Compound  Case  Functional  Remark  Result
α-cristobalite SiO<sub>2</sub>(101) surface with 4.9 single silanol groups/nm²  reaction O-Al(NMe2)2* + NH3 → O-Al(NH2)(NMe2)* + HNMe2 (co-reactant's ligand exchange; following O-H* + Al(NMe2)3 → O-Al(NMe2)2* + HNMe2; the grafted Al is bonded to one O and one OH of the surface), computational cell spanning 1.63 nm^2  r2SCAN+rVV10  -  highest occupied level of the slab relative to the vacuum level before the reaction -5.39 eV; E<sub>LUMO</sub> − E<sub>vac</sub> of the slab before reaction -1.24 eV; E<sub>HOMO</sub> (slab, vs. vacuum, after reaction, any gas product removed) -5.37 eV; E<sub>LUMO</sub> of the reacted slab vs. vacuum (any gas-phase product removed) -1.30 eV
noncentrosymmetric orthorhombic Pca2₁ polymorph of Hf<sub>0.5</sub>Zr<sub>0.5</sub>O<sub>2</sub>  (101) film, +1% biaxial strain, Hf<sub>16</sub>Zr<sub>16</sub>O<sub>64</sub> SQS cell, homogeneous polarization switching via Pbcm with O crossing the cation planes  r2SCAN+rVV10  not checked against measurements  barrier height for polarization switching 167.5 meV per formula unit; ½ΔP on switching, c-axis component 68.6 μC cm⁻²; out-of-plane spontaneous polarisation 48.9 μC cm⁻²